r²SCAN gives the copper zinc silicide Cu15Zn4Si [P4/mmm, tetragonal] a real relative permittivity (n² − k²) at 633 nm of -13 and an imaginary part of the dielectric constant at a wavelength of 633 nm of 5.4.

r²SCAN gives the Ca-La-In compound Ca3LaIn4 [R-3m, rhombohedral] a real relative permittivity (n² − k²) at 633 nm of -6.9 and an imaginary part of the dielectric constant at a wavelength of 633 nm of 21.

r²SCAN predicts that Y6BiP3S2 [C2/m, monoclinic] has a real relative permittivity (n² − k²) at 633 nm of 5.7 and an imaginary part of the dielectric constant at a wavelength of 633 nm of 4.6.

r²SCAN gives ordered MgIn4.5Ga0.5 [P4/mmm, tetragonal] a real relative permittivity (n² − k²) at 633 nm of -43 and an imaginary part of the dielectric constant at a wavelength of 633 nm of 14.

r²SCAN gives the scandium iridium germanide Sc2IrGe3 [Cm, monoclinic] a real relative permittivity (n² − k²) at 633 nm of 2.0 and an imaginary part of the dielectric constant at a wavelength of 633 nm of 25.

r²SCAN gives Y3Mg2Ir2PtZn [Amm2, orthorhombic] a real relative permittivity (n² − k²) at 633 nm of -6.8 and an imaginary part of the dielectric constant at a wavelength of 633 nm of 19.

r²SCAN predicts that ordered YPd2Ga1.5Al0.5 [P-4m2, tetragonal] has a real relative permittivity (n² − k²) at 633 nm of -9.4 and an imaginary part of the dielectric constant at a wavelength of 633 nm of 9.5.

r²SCAN predicts that the lanthanum nickel rhodium antimonide La2Ni4RhSb3 [P-4m2, tetragonal] has a real relative permittivity (n² − k²) at 633 nm of 1.2 and an imaginary part of the dielectric constant at a wavelength of 633 nm of 14.

r²SCAN gives the rhodium indium selenide Rh3In2Se2 [R-3m, rhombohedral] a real relative permittivity (n² − k²) at 633 nm of 0.42 and an imaginary part of the dielectric constant at a wavelength of 633 nm of 14.

r²SCAN gives the Ce-Ni-Al compound CeNiAl [P-62m, hexagonal] a real relative permittivity (n² − k²) at 633 nm of 1.7 and an imaginary part of the dielectric constant at a wavelength of 633 nm of 21.

r²SCAN gives Fe2Ni9Zn [P4/mmm] a real relative permittivity (n² − k²) at 633 nm of -15 and an imaginary part of the dielectric constant at a wavelength of 633 nm of 31.

r²SCAN predicts that the Ca-Pd-Zn compound CaPd2Zn [R-3m, rhombohedral] has a real relative permittivity (n² − k²) at 633 nm of -2.4 and an imaginary part of the dielectric constant at a wavelength of 633 nm of 7.3.